Calculated properties

## AcTaO4 (C2/c)
HSE06 results
calculated bandgap: 5.90 eV